First-principles data

compound; symmetry; theory; energy of mixing from BiAlO3 and BiLaO3 in the R3c structure [meV/atom]
rhombohedral Bi₂LaAlO₆; R3; r2SCAN meta-GGA; 118.4